compound; case; method; energy relative to the unstrained cell [meV/atom]; uniaxial stress, positive in tension [GPa]
stishovite (silica); uniaxial [110] strain of -1.2%; non-SCC DFTB (tight binding); 2.222; -8.055